With r²SCAN, we obtain for an O atom (neighbours Ga at 1.86 Å (which has 4 O), Zn at 1.99 Å (4 O), In at 2.34 Å (6 O), In at 2.44 Å (5 O); 2.9 Å from the defect) at an O vacancy holding one H (charge -1; as H on metal; the missing O was bonded to 2 In and 1 Zn; nearest metals Zn at 1.8 Å, In at 2.3 Å, In at 2.3 Å, Ga at 3.2 Å and Ga at 3.7 Å) in a-InGaZnO₄ (low density, 4.75 g/cc) (remark: not checked against measurements; a learned potential made the glass; metals trap two of the electrons, and in HSE06 such forms are almost never as stable as charge +1; without the cell's charged background, about 0.2 eV higher per unit of positive charge; with the core hole its sign may differ) an initial-state O 1s core-level binding energy shift relative to the O average in the defect-free film of -0.48 eV and an O 1s binding energy shift in the initial-state approximation, relative to the same atom without the defect of -0.34 eV.